DFT results

Y8Si3Ge5O28 in #1
functional: DFT-LDA
remark: doubtful: it includes the strain energy of another functional's geometry
mixing energy relative to Y2Ge2O7 and Y2Si2O7 in the P43212 structure: 2.962 meV per atom